crystal  space group  system  theory  DOS near E_F (about ±0.2 eV) [states/eV per atom]
RuB  I41md  (110) surface, 5.0 Å film  r²SCAN  0.717